DFT results

| Compound | Space group | Theory | Electron mass (in the ab plane) [m_e] | Electron mass (along c) [m_e] |
|---|---|---|---|---|
| Li3FeCuH6 | R-3m | r2SCAN | 0.83 | 0.68 |